DFT results

Calculations on CrWN₂ (space group P3m1) (P3m1 order with 6% unlike pairs) with WC (remark: doubtful: it includes the strain energy of another functional's geometry) yield an energy difference ΔE with respect to the P63/mmc ordered configuration of 48.80 meV atom⁻¹.